Calculated properties

| compound | space group | case | method | theoretical band gap [eV] | observed |
|---|---|---|---|---|---|
| nickel disulfide (NiS₂) | Pnnm, #58 | (1 0 0) face, 4.5 Å slab | GGA-PBEsol | 0.00 | bulk NiS2 (Pa-3): band gap = 0.27 eV |